formula & symmetry & case & functional & remark & result \\
\hline
K$_{2}$TlBr$_{3}$ & Immm & - & r2SCAN+rVV10 & - & u$_{rms}$(K) along a at 298 K 0.171 angstrom; square root of the b-axis mean-square displacement of K at 298 K 0.175 angstrom; rms thermal displacement of K atoms parallel to c at 298 K 0.173 angstrom; u$_{rms}$(Tl) along a at 298 K 0.187 angstrom; square root of the b-axis mean-square displacement of Tl at 298 K 0.174 angstrom; rms thermal displacement of Tl atoms parallel to c at 298 K 0.179 angstrom \\
TlDyTe$_{2}$ & R-3m & - & hybrid DFT (HSE06) & - & a-axis Seebeck coefficient α$_{a}$ (undoped, T = 600 K) 12 μV K⁻¹ \\
Sc$_{3}$AuGa$_{5}$ & P-62m & 197Au Mössbauer parameters & DFT (r2SCAN) & - & ΔE$_{Q}$(Au) -0.09 mm/s; main component V$_{zz}$ of the EFG tensor at Au -0.89 ×10²¹ V/m²; (V$_{xx}$ − V$_{yy}$)/V$_{zz}$ at the Au site 0.00 \\
HfNbMn & Imma & - & r2SCAN with spin–orbit coupling & - & MAE/V 1.39 MJ/m³; MCA energy 0.46 meV per magnetic atom \\
Sr$_{3}$Al$_{2}$As$_{4}$ & C2/c & interstitial As (As$_{i}$), at the chemical potential limit most favorable to the defect & r2SCAN+rVV10 with HSE06 band edges & - & formation energy (charge 0, Fermi level at VBM) 1.17 eV; formation energy (charge -1, Fermi level at VBM) 1.91 eV \\
Sr$_{6}$ON$_{2}$F$_{3}$ & C2/m & - & hybrid DFT (HSE06) & - & computed lowest direct bandgap 1.37 eV \\
Mn$_{2}$Ni$_{5}$Zn$_{2}$ & C2/m & - & r2SCAN with spin–orbit coupling & - & m$_{orb}$(Mn) for M ∥ b 0.016 Bohr magnetons; orbital moment μ$_{L}$ of Mn for spins parallel to [0.06 0 1] 0.017 Bohr magnetons \\
CaMg3Ir & P21/m & - & DFT (r2SCAN) & - & main component V$_{zz}$ of the EFG tensor at Ir 14.8 ×10²¹ V/m²; (V$_{xx}$ − V$_{yy}$)/V$_{zz}$ at the Ir site 0.38 \\
KPbFeOF6 & P21/m & - & r2SCAN+U & - & heat of formation -2.48 eV atom⁻¹ \\
K2AuCl4 & P4/mmm & 197Au Mössbauer spectrum & r2SCAN+rVV10 & - & ΔE$_{Q}$(Au) 2.49 mm/s; main component V$_{zz}$ of the EFG tensor at Au 23.4 ×10²¹ V/m²; (V$_{xx}$ − V$_{yy}$)/V$_{zz}$ at the Au site 0.00 \\
orthorhombic barium disilicate & - & interstitial Ba (Ba$_{i}$), at the chemical potential limit most favorable to the defect & r2SCAN with HSE06 band edges & further charges may be stable & energy of defect formation with the Fermi level at the gap centre 0.98 eV \\
Y$_{2}$ScZnC & P4/mmm & - & DFT (r2SCAN) & - & DOS at the Fermi level 0.61 per eV per atom \\
Na$_{2}$CuP & Cmcm & - & GW (G0W0@r2SCAN) & - & computed lowest direct bandgap 1.64 eV; spectral weight of the quasiparticle peak at the CBM 0.76; computed band gap in the presence of spin-orbit coupling 1.47 eV; computed minimum vertical band gap in the presence of SOC 1.63 eV \\
CaCu5-type YFe$_{5}$ & - & - & r2SCAN with spin–orbit coupling & - & m$_{orb}$(Y) for M ∥ c -0.009 Bohr magnetons; yttrium orbital moment m$_{orb}$ for S ∥ a -0.006 Bohr magnetons \\
Yb2RhIrO6 & C2/m & 193Ir Mössbauer spectrum & DFT (r2SCAN) & - & ΔE$_{Q}$(Ir) -2.53 mm/s; main component V$_{zz}$ of the EFG tensor at Ir -16.4 ×10²¹ V/m²; (V$_{xx}$ − V$_{yy}$)/V$_{zz}$ at the Ir site 0.04 \\
Ti$_{3}$PdPtIn$_{3}$ & P-6 & - & DFT (r2SCAN) & - & main component V$_{zz}$ of the EFG tensor at Pt 10.1 ×10²¹ V/m²; (V$_{xx}$ − V$_{yy}$)/V$_{zz}$ at the Pt site 0.01 \\
BaPr2Sc2O7 & P42/mnm & Pr on Ba's site, in the growth that favours it most & r2SCAN with HSE06 band edges & further charges may be stable & formation energy (charge +1, Fermi level at VBM) -3.52 eV; formation energy (charge 0, Fermi level at VBM) 1.63 eV \\
HgSnSe & P3m1 & - & r2SCAN+rVV10 & - & main component V$_{zz}$ of the EFG tensor at Hg -1.48 ×10²¹ V/m²; (V$_{xx}$ − V$_{yy}$)/V$_{zz}$ at the Hg site 0.00; unsigned quadrupole coupling constant (QCC) of Hg 13.8 MHz; highest zero-field quadrupole resonance frequency of the Hg nuclei 6.92 MHz \\
Cs$_{2}$AgCl$_{7}$ & I4/mmm & - & r2SCAN+rVV10 shifted to the HSE06 gap & - & optical absorption coefficient for vertical transitions at a wavelength of 589 nm 36 per μm \\
Mg2Mn3O8 & R-3m & - & r2SCAN with spin–orbit coupling & - & m$_{orb}$(Mn) for M ∥ c -0.013 Bohr magnetons \\
In$_{4}$Sb$_{2}$S$_{9}$ & P-3c1 & free holes & r2SCAN with spin–orbit coupling & The undoped crystal's own electrons and holes change the coefficient by 10 μV/K or more up to 10¹⁸ per cm³ at 900 K, and the second set's often at heavier doping and lower temperature too. Those values hang on the gap, and on giving electrons and holes the same relaxation time. r2SCAN usually makes a gap too narrow. HSE06 gives these bands a gap of 1.43 eV & thermopower S with 1e+18 carriers/cm³ at 900 K 321 μV K⁻¹; thermopower S with 1e+19 carriers/cm³ at 900 K 524 μV K⁻¹; thermopower S with 1e+20 carriers/cm³ at 900 K 333 μV K⁻¹; thermopower S with 1e+21 carriers/cm³ at 900 K 129 μV K⁻¹ \\
Li$_{8}$N$_{2}$Se & I4$_{1}$md & O-on-N substitution (O$_{N}$), at the chemical potential limit most favorable to the defect & r2SCAN with HSE06 band edges & further charges may be stable & formation energy (charge +1, Fermi level at VBM) -1.05 eV \\
TiFe$_{2}$Pt$_{8}$ & C2/m & - & r2SCAN with spin–orbit coupling & - & m$_{orb}$(Fe) for M ∥ b 0.066 Bohr magnetons; orbital moment μ$_{L}$ of Ti for spins parallel to [0.40 0 1] 0.001 Bohr magnetons; orbital moment μ$_{L}$ of Fe for spins parallel to [0.40 0 1] 0.078 Bohr magnetons \\
ilmenite-type lithium niobate & R-3 & Cl-on-O substitution (Cl$_{O}$) & r2SCAN with HSE06 band edges & - & donor ionization energy (0/+) 1.37 eV \\
TaW & Cmmm & - & DFT (r2SCAN) & - & hyperbolic spectral bandwidth Δ(ħω) 0.00 eV \\
ordered CdTe$_{0.25}$S$_{0.75}$ & R3m & - & r2SCAN with spin–orbit coupling & The undoped crystal's own electrons and holes change the coefficient by 10 μV/K or more up to 10¹⁹ per cm³ at 300 K, up to 10¹⁹ at 600 K and up to 10²⁰ at 900 K, and the second set's often at heavier doping and lower temperature too. Those values, of which some even have their sign reversed, hang on the gap, and on giving electrons and holes the same relaxation time. r2SCAN usually makes a gap too narrow. HSE06 gives these bands a gap of 0.37 eV & a-axis Seebeck coefficient α$_{a}$ (undoped, T = 300 K) 15 μV K⁻¹ \\
Li3TaO4 & P2/c & holes & HSE06 with spin–orbit coupling & - & maximum PF/τ at 300 K 9.8 ×10¹⁰ W/(m K² s); maximum PF/τ at 600 K 17 ×10¹⁰ W/(m K² s); maximum PF/τ at 900 K 20 ×10¹⁰ W/(m K² s) \\
IrPd$_{3}$Pt$_{12}$ & P4/mmm & 193Ir Mössbauer parameters & DFT (r2SCAN) & - & ΔE$_{Q}$(Ir) 0.34 mm/s; main component V$_{zz}$ of the EFG tensor at Ir 2.21 ×10²¹ V/m²; (V$_{xx}$ − V$_{yy}$)/V$_{zz}$ at the Ir site 0.00 \\
BaAu$_{2}$Ga & Pnma & - & DFT (r2SCAN) & - & unsigned quadrupole coupling constant (QCC) of Au 416 MHz; highest zero-field quadrupole resonance frequency of the Au nuclei 224 MHz \\
FeNi$_{3}$ on 4H-SiC(000-1) & - & - & DFT (r2SCAN) & - & specific interface energy γ$_{i}$ 0.93 J m⁻² \\
LaNi2Ir & R3m & 193Ir Mössbauer spectrum & DFT (r2SCAN) & - & ΔE$_{Q}$(Ir) 4.73 mm/s; main component V$_{zz}$ of the EFG tensor at Ir 30.7 ×10²¹ V/m²; (V$_{xx}$ − V$_{yy}$)/V$_{zz}$ at the Ir site 0.00 \\
I41md NbAs(001) on I-42d AgGaSe2(110) & - & - & r2SCAN+rVV10 & - & interface dipole -0.10 eV \\